Simulation summary

| Crystal | Symmetry | Theory | Result |
|---|---|---|---|
| FePd₆Bi | Fm3̄m, #225 | r2SCAN meta-GGA | mean Bader charge (Fe) 0.79 e; mean Bader charge (Pd) -0.26 e; mean Bader charge (Bi) 0.79 e |
| Zr₃O | P6₃22, #182 | r2SCAN meta-GGA | mean Bader charge (Zr) 0.50 e; mean Bader charge (O) -1.50 e |
| Ca2AgF6 | P42/mnm | r2SCAN meta-GGA | mean Bader charge (Ag) 1.30 e; mean Bader charge (Ca) 1.69 e; mean Bader charge (F) -0.78 e |
| Ag₂SnF₇ | C2/c, #15 | r2SCAN meta-GGA | mean Bader charge (Ag) 1.11 e; mean Bader charge (Sn) 2.83 e; mean Bader charge (F) -0.72 e |